Ta2Nb2Mn3Fe (Pmm2), m/n superlattice, m = 2, n = 2 / GGA-PBEsol / average distance from Ta to its 8 nearest neighbors: 2.620 Å
TaWAs2 (Pmc21), 1 + 1 superlattice / r²SCAN / average distance from Ta to its 8 nearest neighbors: 2.712 Å